First-principles data

crystal	symmetry	system	theory	remark	result
wurtz-stannite AgCd2GaS4	-	(010) surface, S termination above Ag, from the bulk band edges	DFT (r2SCAN)	-	ionization potential (IP) 6.38 eV
2H-stannic sulfide	P-3m1, #164	Ga on the Sn site (GaSn)	r²SCAN+rVV10 with HSE06 band edges	-	no-phonon line energy for electron trapping by the defect in charge state 0 1.53 eV; Franck-Condon shift dFC for capture of an electron by a center of charge 0 0.53 eV; average phonon energy for electron capture in charge state 0 24 meV; HR factor S, lower limit (e⁻ capture, charge state 0) 21.8; classical barrier height Eb for radiationless electron capture at defect charge 0 0.47 eV; luminescence peak if a centre of charge 0 captures an electron radiatively 0.99 eV
La4Ga6O15	Ima2, #46	(100) surface, a half-occupied layer of O termination above La2Ga2O5, from the bulk band edges	DFT (r2SCAN)	-	ionization potential (IP) 6.54 eV
ScRe2O6	P2_1/c, #14	(11-1) surface, O termination above 2 O	DFT (r2SCAN)	-	isotropic surface stress f (tensile positive) 0.9 N/m
alpha-BaZn2As2	-	(001) surface, Ba termination above As	DFT (r2SCAN)	-	isotropic surface stress f (tensile positive) -0.1 N/m
monoclinic zirconium(IV) oxide	-	Ga-Ca pair (GaZr–CaZr)	hybrid DFT (HSE06)	the host may rearrange around Ca_Zr–Ga_Zr(0); the host may rearrange around Ca_Zr(0)	association energy (Ca_{Zr}× + Ga_{Zr}× ⇌ (Ca_{Zr}-Ga_{Zr})×, energy released on pairing) 1.04 eV
MgZnPtO4	Imma, #74	(101) surface, a half-occupied layer of Mg termination above Zn, from the bulk band edges	hybrid DFT (HSE06)	-	ionization potential (IP) 4.92 eV
B2CS	I-42d	N on C's site	hybrid DFT (HSE06)	-	(0/+1) thermodynamic transition level above the valence band edge 2.15 eV; (0/+1) thermodynamic transition level below the conduction band edge 0.07 eV
AlSiSe3	P-31m, #162	(10-13) surface, Se termination above Se, a half-occupied layer of Si, Se, Al, Se and Se, from the bulk band edges	r²SCAN+rVV10	-	ionization potential (IP) 6.09 eV
ordered Mg0.75Hg0.25S	P-43m, #215	vacant S site (VS), in the growth that favours it most	r²SCAN with HSE06 band edges	further charges may be stable	defect formation energy of the +2 charge state for EF at the valence band edge -0.50 eV; defect formation energy of the +1 charge state for EF at the valence band edge 1.45 eV; defect formation energy of the 0 charge state for EF at the valence band edge 2.42 eV
carbon (C)	Fd-3m, #227	H-Mg pair (H_{i}–Mg_{C})	hybrid DFT (HSE06)	-	(0/+1) thermodynamic transition level above the valence band edge 1.19 eV; (0/+1) thermodynamic transition level below the conduction band edge 4.11 eV; (−1/0) thermodynamic transition level above the valence band edge 2.01 eV; (−1/0) thermodynamic transition level below the conduction band edge 3.30 eV
m-hafnium(IV) oxide	-	C-C pair (CO–CO)	DFT (r2SCAN)	C_O–C_O(+4) has rearranged away from the named sites; a level of C_O–C_O may be missing	(+2/+4) thermodynamic transition level above the valence band edge 0.99 eV